First-principles data

Calculations on lacunar spinel GaNb4Se8 (compare: mixture) with RPBE against the same mixture relaxed again yield a RPBE reaction energy for formation from the competing phases of 29 meV atom⁻¹. Calculations on cubic copper indium oxide (Cu6InO8) in Fm-3m with r²SCAN yield an atomic volume of 12.7 Å^3/atom. With r²SCAN+U+rVV10, we obtain for CoMoTeO6 in P21212 a density of 5.44 g/cm3 and an energy relative to competing phases of 12 meV atom⁻¹. Calculations on tetragonal scandium bismuth oxide (Sc2BiO) in P4/nmm (gap: HSE06) with Meep, on r²SCAN yield a two-pitch best-focus delta of the mask of 10.3 nm and a contrast of the reticle's dense line/space pattern of 93.8 %. With r²SCAN, we obtain for orthorhombic Mg-Ir-Al compound MgIr6Al5 in Immm an E_form of -0.99 eV per atom. Calculations on Ca4MgPb3 in I4/mcm with r²SCAN yield a density of 5.66 g/cm3, an energy relative to competing phases of 10 meV atom⁻¹, an E_coh per atom of 2.95 eV per atom and a density of states at the Fermi level of 0.77 per eV per atom. Calculations on orthorhombic Ag2GeO3 in P212121 with Boltzmann equation in r²SCAN yield a fraction of the phonon thermal conductivity carried by interband tunneling at room temperature (r2SCAN BTE) of 27.77 %, a κ_ph anisotropy ratio (max/min, 300 K, r2SCAN-BTE) of 1.38, a lowest principal lattice thermal conductivity at room temperature from the phonon Boltzmann equation with r2SCAN force constants of 1.15 W/(m K), an average phonon linewidth-to-frequency ratio at room temperature from the Boltzmann transport equation with r2SCAN of 4.17 % and an orientationally averaged κ_lat at room temperature from r2SCAN of 1.38 W/(m K). Calculations on orthorhombic gallium aluminum nitride (Ga2AlN3) in Cmc21 with r²SCAN+rVV10 yield an atomic volume of 11.0 Å^3/atom. Calculations on rhombohedral sodium strontium ruthenium oxide (NaSr3RuO6) in R-3c with r²SCAN yield a shear elastic modulus of 60 GPa and a Young modulus of 152 GPa. Calculations on monoclinic scandium molybdenum oxide (ScMoO4) in P2/c with r²SCAN yield a min ω_opt(Γ) of 75 cm-1. Calculations on the (10-11) surface of NbVInC in P63mc with r²SCAN yield a surface energy σ of 1.91 J/m2. With r²SCAN, we obtain for cubic Hf-Zn compound HfZn in Pm-3m an E_form of -0.24 eV per atom. With r²SCAN, we obtain for Ce2ZnSb4 in P-4m2 a bulk elastic modulus of 58 GPa. Calculations on trigonal bismuth indium telluride (BiIn3Te2) in P3m1 with r²SCAN+rVV10 yield a density of 6.12 g/cm3, an energy relative to competing phases of 48 meV atom⁻¹ and an E_coh per atom of 2.84 eV per atom. Calculations on monoclinic Ca2LaSbO6 in P21/c with r²SCAN, harmonic yield a min ω_opt(Γ) (r2SCAN, < 0 if imaginary) of 50 cm-1, a frequency of the top phonon branch at Γ at the r2SCAN level, ignoring LO-TO splitting of 693 cm-1, a r2SCAN frequency of the softest cell-doubling mode (imaginary shown as negative) of -66 cm-1, a softest unstable phonon frequency calculated with the r2SCAN functional (negative, or 0 if there is none) of -66 cm-1 and a phonon cutoff frequency from r2SCAN of 704 cm-1. With r²SCAN, we obtain for monoclinic calcium aluminum phosphide (Ca3Al2P4) in C2/c a calculated Kane energy at the minimum direct band gap of 0.00 eV and a calculated energy of the absorption threshold above the fundamental gap of 0.75 eV. With r²SCAN+rVV10, we obtain for a (100) slab of olivine-type Mg2GeS4 a valence band maximum below the vacuum level of 6.83 eV. With r²SCAN, we obtain for chalcopyrite ZnSiAs2 in I-42d a phonon thermal conductivity κ_ph in the direction where it is highest, from the Boltzmann equation with r2SCAN at room temperature of 22.56 W/(m K) and a r2SCAN gain in phonon thermal conductivity at room temperature with all elements monoisotopic of 4.0 %. Calculations on trigonal cadmium niobium oxide (Cd3Nb6O11) in P-3m1 with r²SCAN+rVV10 yield a largest longitudinal-mode acousto-optic figure of merit of 133.77 10⁻¹⁵ s³/kg, a Brillouin figure (n⁷p²/ρv)_max of 3325 10⁻⁹ m² s/kg, a pressure coefficient of the mean refractive index of -10.34 10⁻³ per GPa and a maximum stress-optic coefficient of 19.69 per TPa. With HSE06, we obtain for orthorhombic Zn4MnSe4S in Imm2 a phonon MFP at 50% of cumulative κ_L at room temperature from the HSE06 Boltzmann transport equation of 196.7 nm and a relative contribution of four-phonon processes to the scattering of heat-carrying modes at room temperature, from the Boltzmann transport equation with HSE06 of 13.7 %. Calculations on tetragonal Y-Cu-Zn compound YCu4Zn8 in I4/mmm with r²SCAN yield a shear elastic modulus of 41 GPa and a Young modulus of 108 GPa. With r²SCAN+rVV10, we obtain for tetragonal gallium tin telluride (Ga2SnTe) in I-42d a phonon thermal conductivity κ_ph in the direction where it is highest, from the Boltzmann equation with r2SCAN at room temperature of 9.73 W/(m K). With HSE06, we obtain for orthorhombic Cu2ZnInGaSe5 in C2221 an atomic volume of 23.4 Å^3/atom. With r²SCAN, we obtain for tetragonal barium tin phosphide (BaSnP) in P4/nmm a bulk elastic modulus of 38 GPa. Calculations on a (11-24) slab of hexagonal sodium gold telluride (NaAuTe) in P63/mmc with r²SCAN+rVV10 yield a valence band maximum below the vacuum level of 4.75 eV. Calculations on Ag2GaAlTe4 in I-4 with r²SCAN+rVV10 yield a κ_L along a at room temperature (BTE, r2SCAN) of 1.63 W/(m K), a lattice contribution to the thermal conductivity along b at room temperature (Boltzmann transport, r2SCAN meta-GGA) of 1.63 W/(m K), a lattice contribution to the c-axis thermal conductivity at room temperature from Boltzmann transport theory at the r2SCAN level of 1.51 W/(m K), a thermal-conductivity-weighted median phonon mean free path at room temperature from r2SCAN BTE calculations of 55.4 nm, a mean κ_lat at room temperature with no phonon–isotope scattering (r2SCAN phonon BTE) of 1.59 W/(m K) and a τ_4ph⁻¹/τ_tot⁻¹ for heat-carrying modes (r2SCAN-BTE, T = 300 K) of 25.5 %. Calculations on tetragonal Y-Pd-Sn compound YPd5Sn in P4/mmm with the bands' velocities (r²SCAN, with PBEsol's spin-orbit correction) yield an ω_p (r2SCAN + SOC correction, if any) of 4.00 eV. With r²SCAN, we obtain for tetragonal Y-Ag-In compound YAgIn2 in I4/mmm an intrinsic resistivity at 300 K of 17.3 uOhm cm. With HSE06, we obtain for orthorhombic Cu2CdSnTe2Se2 in Fmm2 a calculated minimum vertical gap between the valence and conduction bands of 0.49 eV and a calculated E_g^SOC of 0.37 eV. With r²SCAN, we obtain for rhombohedral Lu-Pt compound Lu3Pt4 in R-3 a density of 16.04 g/cm3, an energy relative to competing phases of -5 meV atom⁻¹, an E_coh per atom of 6.43 eV per atom and a density of states at the Fermi level of 0.33 per eV per atom. With r²SCAN, we obtain for Magnéli phase V5O9 a largest site-resolved magnetic moment of 1.29 Bohr magnetons, a volume magnetization μ_0M of 0.58 T and a min(E_non-FM) − E_FM of 17 meV per magnetic atom. Calculations on LiCaBi in Pnma with HSE06 yield a calculated minimum vertical gap between the valence and conduction bands of 0.99 eV.